Formula, System, Functional, Remark, Critical defect density nc for a 10% loss of lattice thermal conductivity (LTC) at 300 K [per cm³], Critical defect density nc for a 50% loss of lattice thermal conductivity (LTC) at 300 K [per cm³]
zinc-blende SiC, "Zn_C, charge state +1, 3 unpaired electrons, free-carrier scattering neglected", r²SCAN + T-matrix and Boltzmann transport, this method missed its lab check on dopants that give free carriers; the defect's scattering is probably a little low; leaves out scattering by the defect's spin or reorientation; may not be converged in the phonon mesh, 2.3e+18, 6e+19